First-principles data

At the r2SCAN level, CaAg2GeS4 (space group I-42m) shows a shortest Ge–S bond length of 2.22 Å, a shortest Ag–S bond length of 2.60 Å and a shortest Ca–S bond length of 2.90 Å.
According to r2SCAN, Li2ScAsSe4 (space group P2/m) has a shortest As–Se bond length of 2.69 Å, a shortest Sc–Se bond length of 2.71 Å and a shortest Li–Se bond length of 2.78 Å.
According to r2SCAN, Sr2MgAl (space group Fm-3m) has a shortest Sr–Al bond length of 3.51 Å and a shortest Sr–Mg bond length of 3.51 Å.
At the r2SCAN+rVV10 level, CH3I (space group Pnma) shows a shortest C–H bond length of 1.09 Å and a shortest C–I bond length of 2.15 Å.
At the r2SCAN level, Ca6Ir2Au (space group Immm) shows an Ir–Ir nearest-neighbor distance of 2.56 Å, a shortest Ca–Ir bond length of 2.84 Å, a shortest Ir–Au bond length of 2.86 Å and a shortest Ca–Au bond length of 3.19 Å.
At the r2SCAN level, BaMgAu (space group P4/nmm) shows a shortest Mg–Au bond length of 2.81 Å and a shortest Ba–Au bond length of 3.44 Å.
According to r2SCAN+rVV10, K4La6OsI14 (space group P4/mnc) has a shortest La–Os bond length of 2.82 Å, a shortest La–I bond length of 3.24 Å and a shortest K–I bond length of 3.49 Å.
According to r2SCAN+rVV10, C12H8CoCuN8O4 (space group C2/c) has a shortest Co–N bond length of 2.08 Å.
According to r2SCAN+U, FeGeSbO6 (space group P42nm) has a shortest Ge–O bond length of 1.89 Å, a shortest Sb–O bond length of 1.98 Å and a shortest Fe–O bond length of 2.00 Å.
According to r2SCAN, Ni9Ga2S2 (space group I-4m2) has a shortest Ni–S bond length of 2.20 Å, a Ni–Ni nearest-neighbor distance of 2.48 Å and a shortest Ni–Ga bond length of 2.50 Å.
According to r2SCAN, Eu2OCl3 (space group C2/m) has a shortest Eu–O bond length of 2.32 Å and a shortest Eu–Cl bond length of 2.80 Å.
At the r2SCAN+U level, AgCu2TeO6 (space group C2/c) shows a shortest Cu–O bond length of 1.92 Å, a shortest Te–O bond length of 1.94 Å and a shortest Ag–O bond length of 2.14 Å.